When NiAs-type BeTe (P63/mmc) is calculated with DFT-PBEsol, the E_form is 0.1 eV/atom.